Simulation summary

Compound; Symmetry; Theory; Remark; Bulk over shear modulus; Longitudinal sound speed [km/s]; Transverse sound speed [km/s]; Mean sound speed [km/s]; Debye temperature [K]; Minimum lattice thermal conductivity [W/(m K)]
CPdV2; R-3m, rhombohedral; r²SCAN; metallic, and in good metals electrons carry most of the heat; 2.14; 6.76; 3.63; 4.05; 531; 1.5
CoGaIn4Y; P4/mmm, tetragonal; r²SCAN; metallic, and in good metals electrons carry most of the heat; 1.80; 4.23; 2.39; 2.66; 287; 0.66
Sc4Ni3Cu; P4/mmm; r²SCAN; metallic, and in good metals electrons carry most of the heat; 2.32; 5.66; 2.96; 3.31; 392; 1.0
Ga2InSn4; Cmmm, orthorhombic; r²SCAN; metallic, and in good metals electrons carry most of the heat; 4.35; 3.02; 1.27; 1.43; 145; 0.36
Ba2O2SbSe2; I4/mmm, tetragonal; r²SCAN; metallic, and in good metals electrons carry most of the heat; 1.86; 4.01; 2.25; 2.50; 261; 0.58
C4Nb2ScTa; P2/m, monoclinic; r²SCAN; metallic, and in good metals electrons carry most of the heat; 1.35; 8.19; 5.00; 5.52; 731; 2.0
Ba7Mn(BO3)6; R-3; r²SCAN+U; -; 2.35; 4.79; 2.50; 2.79; 341; 0.91
Ba2CuPdSb2; P-6m2, hexagonal; r²SCAN+rVV10; metallic, and in good metals electrons carry most of the heat; 1.99; 3.76; 2.06; 2.30; 222; 0.46